DFT results

[rev-vdW-DF2] α-cristobalite SiO2(101) surface with 4.9 single silanol groups per nm², band of the Si-O stretch of OH bonded to Si (mixed with the motion of the slab's own bonds; the lower in wavenumber of 2 such; one mode per cell) at the reacting site after the step O-SiMe3* + AlMe2(OiPr) → O-AlMe(OiPr)* + SiMe4 (earlier: SiMe3(NMe2) binds at O-H and loses NMe2 as HNMe2), slab model with a cell area of 1.6 nm² (remark: the product may have lower forms): avg. bond length (stretching bonds) = 1.641 angstrom
[rev-vdW-DF2] Ru(0001) with 0.25 ML of O in hcp hollows, (2×2), band of the antisymmetric Ru-O stretch of O bonded to In and three Ru (2 modes per cell) at the reacting site after the step InMe3 → InMe2* + Me*, slab model with a cell area of 1.0 nm² (remark: the product may have lower forms): avg. bond length (stretching bonds) = 2.080 angstrom
[DFT-PBEsol] amorphous InGaZnO4 surface with 6.9 OH groups per nm², band of the O-H stretch of OH bonded to Hf and In (one mode per cell) at the reacting site after the step O-HfCl3* + H2O → O-HfCl2(OH)* + HCl (earlier: HfCl4 binds at O-H and loses Cl as HCl), slab model with a cell area of 1.2 nm² (remark: one small patch, and a learned potential made the glass; other bonds also changed, which the equation doesn't show; the product may have lower forms): avg. bond length (stretching bonds) = 0.977 angstrom
[DFT-PBEsol] β-Si3N4(10-10) with 4.5 NH2 and 4.5 NH per nm², band of the N-H stretch of NH bonded to two Si (2 modes per cell) at the reacting site after the step N-H* + HfCl4 → N-HfCl3* + HCl, 1.3 nm² cell (remark: the product may have lower forms): avg. bond length (stretching bonds) = 1.022 angstrom
[rev-vdW-DF2] OH-terminated monoclinic HfO2(001) (7.6 bridging OH nm⁻²), band of the Mo-O stretch of O bonded to Mo (one mode per cell) at the reacting site before the step O-H* + O-MoO2Cl* → (O)2MoO2* + HCl (earlier: MoO2Cl2 binds at O-H and loses Cl as HCl), slab model with a cell area of 1.1 nm²: avg. bond length (stretching bonds) = 1.702 angstrom
[DFT-PBEsol] otherwise H-terminated Si(001)-2×1, band of the Si-Cl stretch of Cl bonded to Si (one mode per cell) at the reacting site before the step Cl* + H* → HCl(g) (with both atoms from the first of two neighbouring top atoms that aren't dimerised (SiH-Cl and SiH-H); each site atom also has an outer H), slab model with a cell area of 2.4 nm²: avg. bond length (stretching bonds) = 2.078 angstrom